Calculated properties

compound	space group	case	theory	remark	result
Cs2SnCl4I2	I4/mmm	-	OFR2	-	hole mass (harmonic mean over directions) 1.109 m_e; median energy of the optical transitions 7.558 eV
C6H2B2Cl2O4	P-1, No. 2	at 4 GPa	LDA	doubtful	hole mass (harmonic mean over directions) 1.316 m_e
LiScSn2O6	R3, No. 146	-	r²SCAN	doubtful	hole mass (harmonic mean over directions) 3.625 m_e
C6H6S6	P21/c	-	PBEsol+D3	-	hole mass (harmonic mean over directions) 3.580 m_e
NiAs-type barium oxide	-	-2% biaxial strain in the (10-10) plane	r2SCAN+D4	doubtful	hole mass (harmonic mean over directions) 0.960 m_e
indium monosulfide (InS)	P63/mmc, No. 194	at 8 GPa	rev-vdW-DF2	-	hole mass (harmonic mean over directions) 0.383 m_e
GaAlBAs3	Cm	-	GGA-PBEsol	-	hole mass (harmonic mean over directions) 0.172 m_e; shear modulus (Hill average) 54.77 GPa; Young's modulus (Hill average) 135.5 GPa; Poisson's ratio (Hill average) 0.237; Vickers hardness (empirical estimate) 8.270 GPa
XeF2	I4/mmm	-0.75% uniaxial strain along [001]	r2SCAN+rVV10	-	hole mass (harmonic mean over directions) 1.837 m_e
Sr2AuAsO6	C2/m, No. 12	+0.75% biaxial strain in the (010) plane	LMBJ	doubtful	hole mass (harmonic mean over directions) 3.405 m_e
C2H9N4O4P	Cc, No. 9	at 1 GPa	r2SCAN+D4	doubtful	hole mass (harmonic mean over directions) 4.625 m_e
C8H4N2S2	P21/c, No. 14	at 4.5 GPa	rVV10	-	hole mass (harmonic mean over directions) 1.842 m_e
C8H8BrNS2	P21, No. 4	-	HSE06+D3(BJ)	doubtful	hole mass (harmonic mean over directions) 6.581 m_e
tristrontium dibismuthide (Sr3Bi2)	R-3c, No. 167	-	GGA-PBEsol	-	hole mass (harmonic mean over directions) 0.221 m_e; shear modulus (Hill average) 7.79 GPa; Young's modulus (Hill average) 21.10 GPa; energy relative to the R-3 structure 108.2 meV/atom; Poisson's ratio (Hill average) 0.353
Cs2PbZn2S4	C2/m, No. 12	-0.8% biaxial strain in the (001) plane	SCAN	-	hole mass (harmonic mean over directions) 1.174 m_e
silver aluminum telluride (AgAlTe2)	I-42d, No. 122	-1.5% biaxial strain in the (100) plane	r2SCAN-L	-	hole mass (harmonic mean over directions) 0.341 m_e
Ca2Ga2O5	Ima2, No. 46	-1% biaxial strain in the (001) plane	GGA-PBEsol	doubtful	hole mass (harmonic mean over directions) 1.001 m_e
scandium(III) selenide (Sc2Se3)	Pnma, No. 62	-	mBEEF	-	hole mass (harmonic mean over directions) 0.550 m_e; median energy of the optical transitions 3.957 eV
C6H14S5	C2, No. 5	at 3 GPa	HLE16	-	hole mass (harmonic mean over directions) 2.168 m_e
Ba3ZnN2O	P4/mmm, No. 123	-	GGA-PBEsol	doubtful	hole mass (harmonic mean over directions) 0.613 m_e
C10H6Cl2N2S2	P-1, No. 2	at 3 GPa	r2SCAN+rVV10	-	hole mass (harmonic mean over directions) 3.477 m_e
Zn3HgSSe3	Pm, No. 6	-	GGA-PBEsol	-	hole mass (harmonic mean over directions) 0.177 m_e; median energy of the optical transitions 4.736 eV
Cu2GaAlS4	I-4	-	WC	-	hole mass (harmonic mean over directions) 0.549 m_e
C10H7As3	P-1, No. 2	-	r2SCAN+rVV10	-	hole mass (harmonic mean over directions) 1.461 m_e
Cs2K2HfS4	C222	-	HSE06	doubtful	hole mass (harmonic mean over directions) 6.328 m_e